DFT results

We ran optB88-vdW//rev-vdW-DF2 on the decomposition of adsorbed SiCl$_2$I to adsorbed SiClI and adsorbed Cl on silicon-terminated HfSi(210) (indexed with b < c < a) (remark: not checked against measurements) and found that its reaction energy at infinite separation of the adsorbed species is -0.39 eV.

We ran HSE06-D3(BJ)//r²SCAN+rVV10 on the reaction O-H* + Ta(NtBu)(NMe2)3 → O-Ta(NHtBu)(NMe2)3* (Ta(NtBu)(NMe2)3 = (tert-butylimido)tris(dimethylamido)tantalum) on methylated amorphous SiO2 (a model of SiOCH), with 2.8 Si-CH3 and 1.4 OH per nm² (1.45 nm² cell) (remark: not checked against measurements; one patch of a glass that a learned potential made; the slab may have a lower form) and found that its E(adsorbed products) − E(separated reactants) is -2.06 eV.

We ran r²SCAN+rVV10//rev-vdW-DF2 on PtCl(CO)* → PtCl* + CO* over the Si-terminated (011) facet of PtSi (b < a < c) (remark: this method puts whole depositions too far uphill) and found that its reaction energy at infinite separation of the adsorbed species is 1.14 eV.

We ran rev-vdW-DF2//r²SCAN+rVV10 on the etch step *IrO2 + *O → IrO3(g) (the Ir is an adatom, and takes O from the terrace) on Ir(111) with a terrace O coverage of 3.9 nm⁻² (1.02 nm² cell) (remark: not checked against measurements; the open-shell product is less sure) and found that its reaction energy with the separated products as the final state is 3.35 eV and its energy change on desorption of the gaseous product is 2.49 eV.

When loss of the cyclo-CH$_2$CHCHCHCHCH ligand from Ru(cyclo-CH$_2$CHCHCHCHCH)(C$_6$H$_6$)* to the Ru(10$\bar{1}$5) surface, leaving Ru(C$_6$H$_6$)* is calculated with r²SCAN+rVV10//rev-vdW-DF2 (remark: this method puts whole depositions too far uphill), the reaction energy at infinite separation of the adsorbed species is -0.52 eV.

When the reaction Mo(CO)6 → Mo(CO)5* + CO* at a full inhibitor layer of C6H6 (bound by C6H6 → C6H5* + ½ H2; 2.6 per nm²) on bare Mo(110) (1.54 nm² cell) is calculated with optB88-vdW//r²SCAN+rVV10 (remark: not checked against measurements; the inhibitors move aside, over an unknown barrier), the E(adsorbed products) − E(separated reactants) is -1.67 eV.

When the reaction [C6H6N]* + HfCl4 → Cl* + [C6H6N]HfCl3 at a full inhibitor layer of aniline (bound by aniline + OH* → C6H6N* + H2O; 2.7 per nm²), less one molecule per cell, on amorphous TiO2 with 4.1 OH per nm² (1.46 nm² cell) is calculated with optB88-vdW//r²SCAN+rVV10 (remark: not checked against measurements; one patch of a glass that a learned potential made), the net reaction energy with reactants and products at infinite separation is 0.48 eV.

When the dissociation of adsorbed CHCHCCH into adsorbed CHCHC and CH on Ni/Si-terminated NiSi(010) (lattice parameters b < a < c) is calculated with optB88-vdW//rev-vdW-DF2 (remark: not checked against measurements), the reaction energy at infinite separation of the adsorbed species is -0.03 eV.

We ran rev-vdW-DF2//r²SCAN+rVV10 on the reaction O-H* + AsH3 → O-AsH2* + H2 on amorphous Si2N2O with 1.7 NH2, 3.4 OH and 3.4 NH per nm² (1.18 nm² cell) (remark: not checked against measurements; its edge-sharing tetrahedra may be unusually reactive; one patch of a glass that a learned potential made; the slab has a lower form) and found that its E(adsorbed products) − E(separated reactants) is 0.32 eV, its net reaction energy with reactants and products at infinite separation is 0.33 eV, its annealed-surface reaction energy, separated reactants to separated products is 0.25 eV and its gaseous product desorption energy is 0.01 eV.

We ran optB88-vdW//rev-vdW-DF2 on SiF$_2$* → SiF* + F* on the Si-terminated NbSi$_2$(10$\bar{1}$2) surface (remark: not checked against measurements) and found that its reaction energy at infinite separation of the adsorbed species is -0.16 eV.

We ran r²SCAN+rVV10//rev-vdW-DF2 on cleavage of SiHCH$_2$CHCH$_2$* into CH$_2$CHCH$_2$* and SiH* on MnP-type RhSi(011) terminated by Si (axis convention b < a < c) (remark: not checked against measurements) and found that its reaction energy at infinite separation of the adsorbed species is 0.33 eV.

We ran r²SCAN+rVV10 on the reaction N-H* + SiMe2(NMe2)2 → N-SiMe2(NMe2)* + HNMe2 (SiMe2(NMe2)2 = bis(dimethylamino)dimethylsilane) on a-Si$_3$N$_4$ surface bearing 4.3 NH$_2$ groups and 4.3 NH groups per nm² (1.16 nm² cell) (remark: not checked against measurements; its edge-sharing tetrahedra may be unusually reactive; one patch of a glass that a learned potential made; the slab has a lower form) and found that its E(adsorbed products) − E(separated reactants) is -0.90 eV, its net reaction energy with reactants and products at infinite separation is -0.47 eV and its gaseous product desorption energy is 0.43 eV.

We ran r²SCAN+rVV10 on the reaction O-H* + In(NMe2)3 → O-In(NMe2)2* + HNMe2 (first ligand exchange) on hydroxylated rutile SnO$_2$(110) with 4.7 on-top OH and 4.7 bridging OH per square nanometre (1.29 nm² cell) (remark: not checked against measurements; sensitive to the slab's thickness) and found that its net reaction energy including product desorption, from separated reactants to separated products is -1.32 eV, its E$_{rxn}$ with the gaseous product still adsorbed, relative to the separated reactants is -2.63 eV and its ΔE$_{des}$ of the gaseous product is 1.32 eV.

We ran r²SCAN+rVV10 on the reaction HfCp(NMe2)3 → Hf(C5H5)(NMe2)2* + NMe2* (HfCp(NMe2)3 = (cyclopentadienyl)tris(dimethylamido)hafnium) at a full inhibitor layer of diethyl sulfide (bound by Et2S → C4H9S* + ½ H2; 2.7 per nm²), less one molecule per cell, on bare Cu(111) (1.48 nm² cell) (remark: not checked against measurements; the inhibitors move aside, over an unknown barrier) and found that its E(adsorbed products) − E(separated reactants) is -0.01 eV.

We ran r²SCAN+rVV10//rev-vdW-DF2 on the reaction Ru(CH3C(O)CC(CH3)O)(acac)(CO)2* → Ru(acac)(CO)2* + CH3C(O)CC(CH3)O* on Al-terminated RuAl(100) (acac: acetylacetonate) (remark: this method puts whole depositions too far uphill; a bond is so stretched that an adsorbate may be little more than its pieces) and found that its reaction energy at infinite separation of the adsorbed species is -1.19 eV.

When the reaction Zr-O + H2O → Zr-OH + H-O of one molecule with one Zr-O bond in a-ZrSiO$_4$ (at one 2.23 Å bond picked as typical, with the attacked Zr bonded to 7 O, and the leaving O to 4 Zr at angles of 97°, 109° and 140° to the bond) is calculated with r²SCAN on r²SCAN+rVV10 geometries (remark: the same calculation in r2SCAN+rVV10 missed its lab check on reaction energies; a learned potential made the glass; other bonds change too; the search is unsure in glasses with a metal; the attacked bond doesn't fully break), the overall reaction energy from the free gas molecule and guest-free glass to the product (negative if downhill) is 0.98 eV.

When the reaction Me-amd* → CH3NC(CH2)NCH3* + H* on Si-terminated CoSi2(111) (Me-amd: N,N'-dimethylacetamidinate) is calculated with optB88-vdW//rev-vdW-DF2 (remark: not checked against measurements), the reaction energy at infinite separation of the adsorbed species is 0.26 eV.

We ran HSE06-D3(BJ)//r²SCAN+rVV10 with a ωB97M-V cluster correction on the reaction SiHCl3(g) → SiHCl2* + Cl* (dissociative adsorption) at the two atoms of the upper terrace's last dimer (bare Si and bare Si) on otherwise H-covered Si(001)-2×1 with rebonded SB steps (4.73 nm² cell) (remark: not checked against measurements; a bare dimer is flat rather than buckled in some state) and found that its reaction energy relative to the separated reactants is -2.49 eV.

We ran rev-vdW-DF2 on the reaction H2O* → OH* + H* on Si-terminated Mo3Si(110) (remark: not checked against measurements) and found that its reaction energy at infinite separation of the adsorbed species is -0.28 eV.

We ran ωB97M-V//r²SCAN+rVV10 on the reaction [C5H7O2]* + Ru(tmm)(CO)3 → [C5H7O2]Ru(tmm)(CO)2* + CO (Ru(tmm)(CO)3 = tricarbonyl(trimethylenemethane)ruthenium) at a full inhibitor layer of acetylacetone (enol) (bound by Hacac + OH* → C5H7O2* + H2O; 3.1 per nm²) on amorphous Ta$_2$O$_5$ surface with an OH density of 4.7 nm⁻² (1.27 nm² cell) (remark: not checked against measurements; one patch of a glass that a learned potential made; the slab has a lower form) and found that its E(adsorbed products) − E(separated reactants) is 0.83 eV and its net reaction energy with reactants and products at infinite separation is 0.84 eV.

We ran RPBE//rev-vdW-DF2 on *CH$_3$C(CH$_3$)OH → *CH$_3$C(CH$_2$)OH + *H over Rh(111) (remark: not checked against measurements) and found that its reaction energy at infinite separation of the adsorbed species is -0.10 eV.

We ran ωB97M-V//r²SCAN+rVV10 on the reaction Si-H* + Si2H6 → Si-SiH2(SiH3)* + H2 on H-terminated Si$_{0.5}$Ge$_{0.5}$(100)-(2×1) (one H per dimer atom) (1.22 nm² cell) (remark: not checked against measurements; one random arrangement of the alloy; other bonds change too) and found that its E(adsorbed products) − E(separated reactants) is -0.31 eV, its net reaction energy with reactants and products at infinite separation is -0.29 eV and its gaseous product desorption energy is 0.02 eV.

When the reaction C (second layer) + Si (top layer) → C (top layer) + Si (second layer) (direct exchange between the top two layers; the two bonded atoms swap places directly, with no adatom or vacancy to help) on H-terminated Si(001)-(2×1) (2.36 nm² cell) is calculated with r²SCAN+rVV10 (remark: not checked against measurements), the E$_{rxn}$ is -0.45 eV.

When CH$_3$CH(C)NCHCNC(CH$_2$)CH$_2$* + O* → CH$_3$CH(C)NCHCNC(CH)CH$_2$* + OH* on Ni(111) is calculated with r²SCAN+rVV10//rev-vdW-DF2 (remark: not checked against measurements), the reaction energy at infinite separation of the adsorbed species is 0.65 eV.